Simulation summary

According to HSE06, Ba3Ga3Ge2SbO14 [P321, No. 150] has a calculated band gap of 5.0 eV.

Experiment gives Zn2SiO4 (willemite, R-3) a band gap of 5.4 eV. At the DD-r2SCANH level, Zn2SiO4 [P-3m1, No. 164] shows a calculated band gap of 5.9 eV.

According to HSE06, Ni4AlAs3 [P-6m2, No. 187] has a calculated band gap of 0.0 eV.

According to HSE06, ordered Sc1.5Ga0.5YN3 [P3m1, No. 156] (in the unit cell of Sc3In2GaN6) has a calculated band gap of 3.0 eV.

Experiment gives YTaO4 (phase not stated) an optical gap of 5.1 eV (absorbance spectrum). According to HSE06, YTaO4 [I-4m2] has a calculated band gap of 4.1 eV.

At the r2SCAN+D4 level, In3GaAlN5 [R3m] (-3% biaxial strain in the (10-10) plane) shows a calculated band gap of 0.6 eV.

At the MN12-SX level, Cs3Au2I [Immm] (-3% uniaxial strain along [001]) shows a calculated band gap of 2.8 eV.

At the HSE06 level, CaZrHf2O7 [C2, No. 5] ((001) plane strained biaxially by +1%) shows a calculated band gap of 6.1 eV.

In the lab, unstrained La3TaO7 (orthorhombic weberite, Cmcm) shows a band gap of 4.6 eV. According to GW (G0W0@r2SCAN), weberite-type La3TaO7 [Cmcm, No. 63] ([100] axis strained by +1%, remaining dimensions unchanged) has a calculated band gap of 5.4 eV.

According to LDA, CuGa3P2Se2 [P-4m2, No. 115] has a calculated band gap of 0.4 eV.

As measured, SiSe2 (phase not stated) has a band gap of 2.4 eV. According to QSGW, SiSe2 [Ibam, No. 72] has a calculated band gap of 4.0 eV.

According to PBEsol+D3(BJ), Ba4Tl3InAs4 [Cm, No. 8] has a calculated band gap of 0.9 eV.